Calculated properties

tetragonal CuInSn(100) (P4/nmm), 9.0 Å thick layer
functional: GGA-PBEsol
remark: doubtful
density of states N(E) averaged over approximately EF ± 0.2 eV: 0.341 states/eV per atom